- the reaction Ta(NH2)F4* → TaF4* + NH2* on N-terminated ε-TaN(10-11): RPBE//rev-vdW-DF2 (remark: this method puts whole depositions too far uphill) reaction energy relative to isolated adsorbed species, without coadsorbate interactions -0.56 eV
- bare (111) face of Pt, one impact of a neutral 6.8 eV Xe atom, at peak projectile force in an impact at 45° to the surface normal on a slab at 0 K, incoming line at perpendicular distances of 0.92 and 1.05 Å from two uppermost Pt atoms: RPBE on r2SCAN geometries (remark: not checked against measurements; one trajectory, not a mean) potential energy relative to the slab at rest and the projectile at infinity 4.12 eV
- β-trisilicon tetranitride, vacancy on the Si sublattice, charge -3, spin 1/2, about Cs symmetry, nucleus: Si with 4 N at 1.66 to 1.74 Å, 1.66 Å from the atom with the most spin: PBEsol on HSE06 geometries (remark: the isotropic part lacks core polarization) ²⁹Si isotropic hyperfine coupling constant 18.6 MHz, ²⁹Si anisotropic hyperfine parameter b (with A∥ = a + 2b) -1.79 MHz
- bare W(110), ordered monolayer of the carboxylic acid C3H6O2 (R-COOH → RCOO* + ½ H2, R = ethyl), 4.04 molecules per nm², 2 per cell: r2SCAN+rVV10 on rev-vdW-DF2 geometries (remark: this kind of calculation missed its lab check; such changes were mostly too negative) overlayer-induced change in work function ΔW -2.04 eV
- Mo(NtBu)2(NMe2)2 adsorbed on amorphous HfO2 with 6.7 OH per nm², undissociated, 0.42 molecules/nm²: RPBE-D3//r2SCAN+rVV10 (remark: not checked against measurements; one small patch, and a learned potential made the glass; at best metastable, as a reacted form is lower in r2SCAN+rVV10) ΔE_ads (negative means binding) -1.49 eV
- α-Al2O3 in R-3c, interstitial Fe, charge 0, spin 1, about S6 symmetry, nucleus: Al with 6 O at 1.84 to 1.98 Å, 3.68 Å from the atom with the most spin, mean of 6 alike: PBEsol on HSE06 geometries ²⁷Al nuclear quadrupole coupling constant (NQCC) -3.21 MHz, net unpaired spin inside the atomic Voronoi polyhedron 0.002 electrons
- monoclinic (P21/c) Hf0.75Zr0.25O2 with Sr on 6.25% of the cation sites and compensating vacancies on 3.12% of the O sites, stress-free, one quasi-random Hf23Zr7Sr2O62 cell: DFT-LDA mean static dielectric constant at fixed strain 17.9, ε_min^S (static, smallest principal value) 14.9, middle eigenvalue of the static dielectric tensor at fixed strain 18.9, largest principal low-frequency dielectric constant, clamped (fixed strain) 19.9
- wurtzite-type AlN with yttrium substituted on 33.3% of the cation sites, (0001) film, ε_xx = ε_yy = -3%, single SQS cell (Al₃₂Y₁₆N₄₈): HSE06 on r2SCAN+rVV10 geometries (remark: this method missed its lab check) calculated bandgap energy (counting any defect levels) 4.0 eV
- gaseous SnCl2(SMe2): PBE0-D3(BJ) shortest Sn-Cl distance, centre to ligand 2.409 Å, longest center-to-ligand Sn-Cl distance 2.425 Å, Sn-S bond length (central atom to ligand) 2.772 Å, IAO net atomic charge on the central tin atom 0.62 e, QTAIM atomic charge q(Sn) at the central atom 1.15 e
- wurtzite beryllium monoxide in P6₃mc, F-for-O substitution: DD-RSH-CAM (remark: the carriers may be the host's own; the host's gap may be too wide; this method missed its lab check) charge-state transition level (+1/-1) referenced to the VBM 9.25 eV, charge-state transition level (+1/-1) under the CBM 2.43 eV
- amorphous In-Ga-Zn-O (In:Ga:Zn = 5:1:6), In atom (bonded to 6 O at 2.13 to 2.27 Å) (the lower in coupling of 2 such), defect-free, melt-quenched sample 1: r2SCAN with semicore states (remark: such values missed their lab check, which had only other elements; a learned potential made the glass) ¹¹⁵In quadrupolar coupling constant C_Q -96 MHz
- O vacancy near the o-Hf₀.₅Zr₀.₅O₂(100)/a-SiO₂ interface, 3.3 Å into the amorphous SiO2 from interface 2, at a site bonded to 2 Si, Fermi level at the VBM of orthorhombic Hf0.5Zr0.5O2, against O2 molecules: HSE06 hybrid DFT (remark: one site in one model; not checked against measurements) defect formation energy E_f for q = +2 2.50 eV, defect formation energy E_f for q = +1 4.68 eV, defect formation energy E_f for q = 0 5.48 eV
- gaseous P(OH)2, name: dihydroxophosphorus: binary-encounter-Bethe (BEB) theory on Hartree-Fock orbitals with an ωB97M-V threshold (remark: not checked against measurements) total electron ionization cross section at 8 eV 0.0711 Å², total electron ionization cross section at 10 eV 0.354 Å², total electron ionization cross section at 12 eV 0.620 Å², total electron ionization cross section at 15 eV 1.14 Å², total electron ionization cross section at 20 eV 2.33 Å², total electron ionization cross section at 30 eV 4.35 Å²
- a-InGaZnO₄ (low density, 4.75 g/cc), O atom (bonded to 3 In; 3.43 Å from the defect) at an O vacancy holding one H (charge -1; as H on metal; the missing O was bonded to 3 In; nearest metals In at 2.0 Å, In at 2.2 Å, In at 2.3 Å, Ga at 3.2 Å and Zn at 3.6 Å): r2SCAN meta-GGA (remark: such values missed their lab check; a learned potential made the glass; it may ionize in a larger cell; metals trap two of the electrons, and in HSE06 such forms are almost never as stable as charge +1) NQCC C_Q for ¹⁷O 5.33 MHz, EFG asymmetry parameter η 0.43
- (110) surface of molybdenum with a 2×1 superstructure of oxygen in threefold hollows at half-monolayer coverage, Cl atom (bonded to Al) of intact adsorbed AlCl3, surface concentration Γ = 0.89 nm⁻²: r2SCAN on r2SCAN+rVV10 geometries (remark: at best metastable, as a reacted form is lower) atoms-in-molecules (AIM) charge on Cl in the ground state -0.79 e, final-state partial charge on Cl from Bader analysis, including the charge of the core hole 0.01 e, ΔN_Bader of the adsorbate (core-hole state minus ground state, overestimates charge transfer) 0.32
- aqueous cleavage of the Si-H bond of Si(OH)-H on an edge of a ten-atom cage cut from silicon and capped with H, as on a (100) face (a cluster model of silicon) by F⁻, 3 additional explicit water molecules, 1 M etchant, associative mechanism: r2SCAN-D4/SMD//B3LYP-D4 (remark: this method missed its lab check) ΔG of the reactant complex vs. separated reactants (25 °C) 10.9 kJ/mol, ΔG(INT) vs. separated reactants (adduct, 25 °C) 22.1 kJ/mol, G(TS2) − G(separated reactants) for Si–H cleavage with 2 H transfers at 25 °C 66.7 kJ/mol, Gibbs energy ΔG of the post-reactive complex relative to the reactants at infinite separation (25 °C) -54.9 kJ/mol
- Ir in Fm-3m, under a constant hydrostatic tension of 2 GPa, in tension along [111], other stresses relaxed, stress and strain counted from the hydrostatic state: RPBE Cauchy stress at 1% tensile strain 5.54 GPa, Cauchy stress at 2.5% tensile strain 13.1 GPa, Cauchy stress at 5% tensile strain 23.6 GPa
- elemental tantalum (Ta) in Im3̄m, constant hydrostatic P = 4 GPa, tension ∥ [111], other σ_ij relaxed, σ and ε referenced to the state under P alone: r2SCAN meta-GGA (remark: the structure may change to another form before the highest stress; past the first instability in r2SCAN) Cauchy stress at 22.5% tensile strain 25.7 GPa, Cauchy stress at 25% tensile strain 27.7 GPa, Cauchy stress at 27.5% tensile strain 29.5 GPa, Cauchy stress at 30% tensile strain 30.9 GPa, Cauchy stress at 32.5% tensile strain 31.9 GPa, Cauchy stress at 35% tensile strain 32.5 GPa
- wurtzite GaN in P63mc, Ni on Ga's site, charge 0, spin 3/2, about C3v symmetry: HSE06 hybrid DFT total spin-up minus spin-down population of the Ga atoms 0.05 electrons, total spin-up minus spin-down population of the N atoms 0.97 electrons, total spin-up minus spin-down population of the Ni atoms 1.98 electrons
- Al/Ta co-doped tetragonal Hf₀.₅Zr₀.₅O₂ (P42/nmc) with 6.25% Al and 6.25% Ta on the cation sites, zero stress, one Hf₁₄Zr₁₄Al₂Ta₂O₆₄ special quasirandom structure (SQS): HSE06 on r2SCAN+rVV10 geometries (remark: not checked against measurements; the tetragonal cell is distorted, and is tetragonal only on average) calculated bandgap energy (counting any defect levels) 5.4 eV
- bond-breaking step that turns adsorbed AlH(CH₃)Cl into adsorbed Al(CH₃)Cl plus hydrogen adatom on Al/Rh-terminated RhAl(110): harmonic transition-state theory on optB88-vdW//rev-vdW-DF2 (remark: the same calculation in rev-vdW-DF2 missed its lab check on barriers) log10 of the forward rate constant in s⁻¹ at 200 °C 12.8, log10 of the forward rate constant in s⁻¹ at 300 °C 12.9, log10 of the forward rate constant in s⁻¹ at 400 °C 13.0, lg(k_rev/s⁻¹) at 300 °C, site-normalised, unit coverages 12.9, log10 of the reaction probability per gas-surface collision at 300 °C 0.0
- metal-ferroelectric-metal stack of (111)-oriented Pca2_1 ZrO₂ and Si-terminated CoSi₂(111) at zero bias, single-domain film of 6 cation layers, abrupt interfaces, fluorite CoSi₂ coherently strained to the film, cubic fluorite as the polarization reference: PBEsol with a finer k-mesh on r2SCAN+rVV10 geometries (remark: the same calculation in HSE06 missed its lab check) n-type Schottky barrier with polarisation pointing away from the interface 1.11 eV, electron Schottky barrier height with polarization pointing toward the interface 1.21 eV, hole Schottky barrier height with polarization pointing away from the interface 2.75 eV, hole injection barrier at the electrode to which the polarization points 2.64 eV
- diamond (carbon), monovacancy complexed with a monovacancy, charge +1, spin 1/2, about Cs symmetry, nucleus: C with 4 C at 1.54 to 1.56 Å, 2.43 Å from the atom with the most spin, mean of 2 alike, the lower in isotropic coupling's size of 2 such: DD-PBE0 on HSE06 geometries (remark: may be spin-contaminated) A_iso(¹³C) 18.7 MHz, dipolar part of the ¹³C hyperfine interaction, (A∥ − A_iso)/2 2.66 MHz, net unpaired spin inside the atomic Voronoi polyhedron 0.021 electrons
- Ti(0001) with 3.4 Cl per nm² on its terrace, etch step *TiCl + *Cl → TiCl2(g) (the Ti is an adatom, and takes Cl from the terrace), 1.19 nm² cell: r2SCAN+rVV10 (remark: not checked against measurements; r2SCAN+rVV10's magnetism here may be an artefact) reaction barrier 0.18 eV, activation energy of the reverse reaction, measured from the adsorbed products 0.18 eV
- α-cristobalite SiO₂ (101) with silanol number α_OH = 4.9 nm⁻² (single silanols), surface O atom (bonded to Si, and to Hf of the adsorbate; 0.1 Å above the adsorbate-free surface's top heavy atom) beside the adsorbed product of the step O-Hf(MeCp)2(OMe)* + H2O + H2O → O-Hf(MeCp)2(OH)* + MeOH + H2O (earlier: Hf(MeCp)2Me(OMe) binds at O-H and loses Me as CH4), surface concentration Γ = 0.61 nm⁻²: r2SCAN+rVV10 (remark: the product may have lower forms) interatomic distance between bonded O and Si atoms 1.60 Å, O(surface)-Hf(adsorbate) bond distance 1.98 Å
- intralayer Cr interstitial in free-standing monolayer 2H-MoTe₂: HSE06 hybrid DFT (remark: a hybrid suits the metal reservoir poorly; not checked against measurements) ΔH_f(q = 0) vs bcc Cr 1.74 eV
- neutral C atom interacting with a neutral Ca atom in vacuum, lowest electronic state found, relative to the separated-atom limit: scalar-relativistic Hartree-Fock (remark: not checked against measurements) E_int at R = 0.8 Å 70.63 eV, E_int at R = 0.9 Å 42.02 eV, E_int at R = 1 Å 25.98 eV, E_int at R = 1.1 Å 17.02 eV, E_int at R = 1.2 Å 11.91 eV, E_int at R = 1.3 Å 8.777 eV
- ruthenium monoaluminide (RuAl) in Pm3̄m, Ti-for-Al substitution: r2SCAN meta-GGA relaxation volume in a 216-site supercell 2.4 Å^3, separation between the defect atom and its nearest Ru neighbour 2.61 Å, Bader net charge of the titanium atom forming the defect 1.50 e
- gas-phase ion-pair formation e⁻ + Nb(NtBu)F → Nb(NtBu)⁺ + F⁻ + e⁻: PBE0-D3(BJ)//ωB97X-D3(BJ) (remark: not checked against measurements) minimum energy thermochemically required for the reaction at 0 K 9.06 eV
- amorphous Si2N2O with 1.7 NH2, 3.4 OH and 3.4 NH per nm², reaction PH2(tBu) → C4H10P* + H* (by P-H scission, with the H going to the surface's N or O, opening one of the surface's Si-N bonds; PH2(tBu) = (tert-butyl)phosphine), 1.18 nm² cell, gas at 10 Pa: transition-state theory on HSE06-D3(BJ)//r2SCAN+rVV10 (remark: r2SCAN+rVV10 missed its lab check on sticking probabilities; its edge-sharing tetrahedra may be unusually reactive; one patch of a glass that a learned potential made; the product can fall back, so it assumes a further step that takes 1 s; the slab has a lower form) base-10 logarithm of the per-site net rate in s⁻¹ at 150 °C, assuming no competing reactions -14.5, base-10 logarithm of the per-site net rate in s⁻¹ at 250 °C, assuming no competing reactions -11.8, base-10 logarithm of the per-site net rate in s⁻¹ at 350 °C, assuming no competing reactions -10.2, base-10 logarithm of the per-site net rate in s⁻¹ at 450 °C, assuming no competing reactions -10.2
- SiCl₂CH₂CHCH₂* → SiClCH₂CHCH₂* + Cl* on the Si-terminated NiSi₂(111) surface: optB88-vdW//rev-vdW-DF2 (remark: the same calculation in rev-vdW-DF2 missed its lab check) activation energy from the adsorbed reactant 0.75 eV
- gas-phase reaction Hf(OEt)4 + H2O → Hf(OH)(OEt)3 + EtOH: ωB97M(2)//PBE0-D3(BJ) (remark: not checked against measurements; the saddle lies below the separated products; the reactants first form a complex; the barrier from the reactants' complex may be much higher) ΔH^‡ at 298 K for one step, referenced to isolated reactants -11.6 kJ/mol